We ran r²SCAN+rVV10 on the (201) surface of NiTe3 [P2/m] (no spin) and found that its surface energy is 0.39 J/m2. When ThSb3N [P21/m] is calculated with r²SCAN+rVV10, the shear modulus is 28 GPa and the Young's modulus is 72 GPa. When In2O40Sn19Sr19 [C2, no. 5] is calculated with HSE06+D3, the calculated band gap with spin-orbit coupling is 0.68 eV, the density is 5.05 g/cm³ and the energy above competing phases is 232 meV/atom. When TiCuSi [Pnma] is calculated with r2SCAN, the volume is 13.6 Å³/atom. We ran r2SCAN on Ga2HfS2Se2 [R3m, no. 160] and found that its shear modulus is 17 GPa and its Young's modulus is 42 GPa. Experiment gives In2Se3 (hexagonal) a formation enthalpy of -343 kJ/mol. We ran r²SCAN+rVV10 on In2Se3 [Cmc2_1, no. 36] and found that its formation energy is -0.68 eV/atom. When Ti2PSe2 [P63/mmc] is calculated with r2SCAN, the formation energy is -1.29 eV/atom. When K2La5In2Te6 [R-3m] is calculated with r²SCAN+rVV10, the density is 5.43 g/cm³, the energy above competing phases is 76 meV/atom, the cohesive energy is 4.38 eV/atom and the states at Fermi level is 0.38 per eV per atom.